Calculated properties

According to DD-PBE0, K2SrCdSb2 (P-4m2) has a calculated minimum direct band gap of 1.238 eV.

At the LAK level, V3Hf3GeSi2 (P-62m) shows a calculated energy band gap of 0.00 eV.

According to MACE-MPA-0 (machine-learned potential), NbMnNi2 (I4/mmm) (at the lattice parameters of MoMnNi2) has a bulk modulus K of 208 GPa.

According to HSE06, ordered Al1.5Ga0.5Se3 (Cm) ((001) plane strained biaxially by +3%) has a calculated minimum direct band gap of 3.075 eV, a direction-averaged hole mass mh (harmonic mean) of 0.602 m_e, an energy difference ΔE with respect to the unstrained lattice of 9.255 meV per atom and an average in-plane stress (σxx + σyy)/2 (tensile > 0) of 1.762 GPa.

At the PBEsol level, Ca2ZnO3 (P-3m1) shows a V/N of 12.2 Å³/atom.

At the DD-r2SCANH level, Ca2MnO3 (Immm) (under uniaxial strain of +3.6% in the [010] direction) shows a calculated energy band gap of 4.79 eV.

According to vdW-DF2, ordered Hg0.6Zn0.4Se (Cm) (under uniaxial strain of +3% in the [100] direction) has a V/N of 30.8 Å³/atom.

According to HSE06, GdMoO4 (I41/amd) has a highest spin moment of any atom of 6.878 Bohr magnetons.

According to optB88-vdW, SrVF6 (R-3m) (ferromagnetic) has a total magnetic moment per atom of 0.12 Bohr magnetons per atom.

According to SCAN+rVV10, Au5AgSb (P4/mmm) (-4.5% biaxial strain in the (100) plane, other dimensions held) has a DOS within ~0.2 eV of EF of 0.391 states/eV per atom, an energy difference ΔE with respect to the unstrained lattice of 74.02 meV per atom and an average in-plane stress (σxx + σyy)/2 (tensile > 0) of -15.39 GPa.

According to PET-MAD-S 1.6 (machine-learned potential), Sc6Zn5In (Cmmm) has a Voigt–Reuss–Hill shear modulus of 41.04 GPa, an isotropic Young's modulus in the Voigt–Reuss–Hill (VRH) scheme of 103.7 GPa, a polycrystalline Poisson's ratio ν (Hill average) of 0.263, a polycrystalline longitudinal elastic wave velocity vl of 4.996 km/s, a vt (polycrystal) of 2.833 km/s and a Debye temperature derived from elastic moduli of 349.9 K.

According to PBEsol, LiAl2 (Fm-3m) has a bulk modulus K of 47 GPa.

At the PET-OMat-S (machine-learned potential) level, MoIr7 (P-6m2) shows a bulk modulus K of 328 GPa.

According to EAM (force field), half-Heusler ZrPdPb has a Voigt–Reuss–Hill shear modulus of 9.51 GPa, an isotropic Young's modulus in the Voigt–Reuss–Hill (VRH) scheme of 27.51 GPa, an elastic stiffness constant C11 of 111.7 GPa, an elastic stiffness constant C12 of 71.49 GPa, an elastic stiffness constant C44 of 5.46 GPa and a polycrystalline Poisson's ratio ν (Hill average) of 0.446.

At the LDA level, C4H4GaI3N2 (P-1) ((001) plane strained biaxially by -1.6%) shows a calculated energy band gap of 2.07 eV.

At the evGW0@PBEsol level, B2SbAs (Cm) (Cm-type order, 56% pairs of dissimilar atoms) shows a calculated energy band gap of 1.17 eV.

According to PBEsol, Cu4BeZnGe2Se6Te2 (Pm) (-1.6% biaxial strain in the (001) plane) has an energy difference ΔE with respect to the unstrained lattice of 4.660 meV per atom and an average in-plane stress (σxx + σyy)/2 (tensile > 0) of -2.087 GPa.

At the r2SCAN level, Ca2Fe2N3 (C2/m) shows a V/N of 12.3 Å³/atom.

At the WC level, HfRu4Zn2Ge (P4/mmm) shows a formation energy per atom of -0.35 eV/atom.

At the MACE-MPA-0 (machine-learned potential) level, Co4Pd3Ru (Immm) shows a formation energy per atom of 0.16 eV/atom.

At the HSE06 level, MnPtP (P4/nmm) shows a DOS within ~0.2 eV of EF of 0.274 states/eV per atom, a near-EF spin polarization of 27.04 % and a highest spin moment of any atom of 3.985 Bohr magnetons.

According to r2SCAN, K4ZnAsP (R3m) has a calculated minimum direct band gap of 1.283 eV.

At the HSE06+D3(BJ) level, H2VO3 (C2/c) (ferromagnetic) shows a calculated energy band gap of 3.01 eV.

At the r2SCAN+rVV10 level, CSe2 (Cmce) (under 4.5 GPa) shows a V/N of 21.9 Å³/atom.